Simulation summary

With SOGGA, we obtain for the (100) surface plane of tetragonal Heusler FeRh2Sn (thickness t = 4.1 Å) (remark: doubtful: it includes the strain energy of another functional's geometry) an E_surf of 2.1 J/m². Calculations on the (110) surface plane of RuIr4Co3 (P4/mmm) (thickness t = 3.7 Å) with vdW-DF-cx (remark: doubtful: it includes the strain energy of another functional's geometry) yield an E_surf of 3.7 J/m². With r2SCAN+SOC, we obtain for the (110) surface plane of CsVSe3 (C2221) (thickness t = 12.9 Å) (remark: doubtful: it includes the strain energy of another functional's geometry) an E_surf of 0.1 J/m². With hybrid DFT (HSE06), we obtain for the (010) surface plane of Lu2Zr2O7 (C2/m) (thickness t = 9.2 Å) an E_surf of 1.3 J/m². With PET-OMat-S (machine-learned potential), we obtain for the (11-20) surface of PtNi3Cu2Al4 (P3m1) (4.0 Å film) an E_surf of 1.4 J/m². Calculations on the (010) surface plane of ScNbO4 (C2/c) (thickness t = 10.5 Å) with HISS (remark: doubtful: it includes the strain energy of another functional's geometry) yield an E_surf of 1.1 J/m². With PET-OMat-S (machine-learned potential), we obtain for the (010) surface plane of Sr2AuIn3 (Cm) (thickness t = 7.3 Å) an E_surf of 0.6 J/m². With DFT-LDA, we obtain for the (110) surface plane of NbPd (P4/mmm) (thickness t = 5.9 Å) (remark: doubtful: it includes the strain energy of another functional's geometry) an E_surf of 2.8 J/m².